* AuIn2 [P4/nmm], (100) face, film 5.3 angstroms in thickness: DFT-PBE specific surface energy 0.48 J m-2